## gaseous S(OtBu)2, name: bis(tert-butoxo)sulfur
ωB97M-V//ωB97X-D3(BJ) results
energy change of the cation on relaxation from the neutral geometry: -0.59 eV